crystal	space group	method	energy of the lowest direct exciton by G0W0 and the Bethe-Salpeter equation [eV]	computed binding energy of the exciton that the optical gap counts [eV]
Ba$_{2}$OsH$_{6}$	Fm$\bar{3}$m	G0W0 with the Bethe-Salpeter equation (from r²SCAN)	2.80	0.96